{"formula": "monoclinic (P21/c) ZrO2 with Al on 12.5% of the cation sites and compensating vacancies on 3.12% of the O sites, with the dopants filling adjacent cation planes in turn, normal to the polar phase's a axis", "case": "stress-free, Zr28Al4O62 cell", "xc": "DFT-PBEsol", "remark": "not checked against measurements", "computed bandgap energy (counting any defect levels) [eV]": 3.5}
{"formula": "acac ligand loss from AlH2(acac)* to give AlH2* and acac* on CoAl(110) with Al/Co termination", "case": "acac: acetylacetonate", "xc": "harmonic transition-state theory on RPBE//rev-vdW-DF2", "remark": "a much lower path may exist", "log10 k_f(200 °C) in s⁻¹": -18.8, "log10 k_f(300 °C) in s⁻¹": -13.6, "log10 k_f(400 °C) in s⁻¹": -9.9, "log10 of the reverse rate coefficient in s⁻¹ per surface site at 300 °C, for unit coverages of the reacting species": 5.4, "log10 of the reactive sticking probability at 300 °C": -9.9}
{"formula": "gamma-InSe", "case": "As interstitial", "xc": "r2SCAN+rVV10 with HSE06 band edges", "remark": "a lower state may be missing; such peaks were too low in GaN", "PL band maximum ħω_max for radiative capture of a VBM hole in charge state -1 [eV]": 0.52}
{"formula": "oxygen vacancy, low-density amorphous InGaZnO4, 5.53 g/cc", "case": "model 5 (168 atoms/cell), Fermi level at E_C, reservoir ½O2", "xc": "HISS", "remark": "a learned potential made the glass; not checked against measurements; corrected for the glass's own relaxation", "E_f + E_m (lowest formation energy, long-range migration barrier), q = +2 [eV]": 5.01}
{"formula": "N at the interface of a Σ7 (0001) twist bicrystal of hcp Ru", "case": "interstitial impurity, 2.26 impurity atoms per nm²", "xc": "DFT-r2SCAN", "remark": "the solute changed the boundary's structure", "minimum N–Ru separation [Å]": 2.05, "Bader charge of the N solute [e]": -1.10, "solute-induced expansion normal to the boundary (relative to the clean boundary) [Å]": 0.11}
{"formula": "SiO2 (amorphous, Si-CH3 coverage 4.1 nm⁻²)", "case": "Cl atom (bonded to Hf; Cl-Hf 2.40 Å; one of 2 alike) of intact adsorbed HfCl4, adsorption density 0.69 nm⁻²", "xc": "PBEsol ΔSCF on r2SCAN+rVV10 geometries", "remark": "its lab check passed, but had no case like this; one small patch, and a learned potential made the glass; at best metastable, as a reacted form is lower", "Cl 2p3/2 core-electron binding energy (CEBE) from the adsorbate-free substrate's vacuum level on a scale anchored to one measured line [eV]": 203.21}
{"formula": "the reaction Al(CH3)2ClF* → Al(CH3)ClF* + CH3* on Al-terminated Al3Ta(110)", "xc": "rev-vdW-DF2", "remark": "this method puts whole depositions too far uphill", "ΔE_rxn (species adsorbed separately) [eV]": -0.22}
{"formula": "Ga2O3 in the amorphous state", "case": "Ga atom (bonded to 5 O at 1.87 to 2.13 Å), sample 4, generated by quenching, no defect introduced", "xc": "DFT-r2SCAN", "remark": "such values missed their lab check; a learned potential made the glass", "C_Q(⁷¹Ga) [MHz]": -26.2, "EFG tensor asymmetry": 0.40}
{"formula": "TiO2 in the anatase structure", "case": "(001) epi layer, imposed strain = 50% of the fully clamped value on LaNiO3, sp. gr. I41/amd", "xc": "DD-PBE0 on r2SCAN+rVV10 geometries", "remark": "not checked against measurements", "computed bandgap energy [eV]": 3.5}
{"formula": "splitting of adsorbed HN(CH3)2 into adsorbed N(CH3)2 and one hydrogen adatom on the silicon-terminated (210) face of TiSi (axis lengths b < c < a)", "xc": "optB88-vdW//rev-vdW-DF2", "remark": "the same calculation in rev-vdW-DF2 missed its lab check", "activation barrier relative to the adsorbed reactant [eV]": 1.14, "E_TS − E(gas-phase reactant) [eV]": -0.33}
{"formula": "reaction Ti(N(CH3)2)2Cl2* + H* → Ti(N(CH3)2)Cl2* + HN(CH3)2* on Al-terminated γ-TiAl(110)", "xc": "rev-vdW-DF2", "r(Ti···N) of the scissile bond in the transition structure [Å]": 3.79, "forming N-H bond distance at the TS [Å]": 1.50, "magnitude of the imaginary frequency at the transition state in the rigid-slab approximation [1/cm]": 1280, "net adsorbate charge at the transition state from Bader analysis [e]": -1.63, "zero-point energy contribution to the forward activation barrier [eV]": -0.13}
{"formula": "substitutional N at the O site in a-InGaZnO with In:Ga:Zn = 10:1:1", "case": "charge +1, as N bonded to an O, with O bonded to Zn at 2.00 Å, In at 2.40 Å, and N bonded to In at 2.12 Å, Zn at 2.12 Å, In at 2.17 Å", "xc": "DFT-r2SCAN", "remark": "a learned potential made the glass", "O–N bond distance [Å]": 1.515, "highest harmonic vibrational frequency of the defect atoms (host fixed) [1/cm]": 741, "Bader charge on that O atom [e]": -0.86, "Bader charge on that N atom [e]": -0.84}